Computed values

When full-Heusler MnNi2Ge(110) surface (film 4.1 angstroms in thickness) is calculated with DFT-PBE, the net magnetic moment is 1.18 μB/atom.